Calculated properties

According to PBEsol, GaScIn2N4 (Cm) (remark: without LO-TO splitting) has a highest Γ-point phonon frequency of 597 cm-1.
According to optB88-vdW, ordered Sn0.25Ge0.75 (R3m) (ε_biax = +0.5% in the (0001) plane) has a cell volume per atom of 27.9 Å3/atom.
According to r2SCAN+D3(BJ)-ATM, B2InLuO6 (R-3) (remark: doubtful: it includes the strain energy of another functional's geometry) has a ΔEf of -2.83 eV per atom.
According to HISS, CoIr10Ni (I4/mmm) (remark: doubtful: the cell isn't fully relaxed) has a cell volume per atom of 13.7 Å3/atom.